{"compound": "GaIn2P2As", "space_group": "P3m1", "method": "HSE06@PBE", "calculated direct band gap [eV]": 0.822}
{"compound": "trigonal Te", "space_group": "P3_221", "system": "+1% strain along [1-100], no Poisson relaxation", "method": "PBE+D3(BJ)", "remark": "doubtful: the gap is so narrow that the bands may be crossed or inverted", "calculated direct band gap [eV]": 0.042, "observed": "unstrained Te (P3121): band gap = 0.34 eV (298 K)"}